First-principles data

At the r2SCAN+rVV10 level, bis(acetylacetonato)dicarbonylruthenium adsorbed on a full inhibitor layer of aniline (bound by aniline → C6H6N* + ½ H2; 1.9 per nm²) on bare Ru(0001) (1.57 nm² cell) shows a d_min(C_molecule–Ru_surface) of 1.92 Å, a height of the precursor's Ru relative to the undisturbed layer's topmost non-H atom of 0.4 Å and a total Bader charge of the adsorbed molecule of -1.40 e.